Simulation summary

crystal, symmetry, method, enthalpy of formation [eV atom⁻¹]
CdAg2Mg, Fm-3m, r²SCAN, -0.2
Mn3Ca2O8, C2/m, r2SCAN+U, -2.4